Calculated properties

| crystal | symmetry | method | DOS within ~0.2 eV of EF [states/eV per atom] |
|---|---|---|---|
| In₃BN₃P | Cm | TPSS | 0.060 |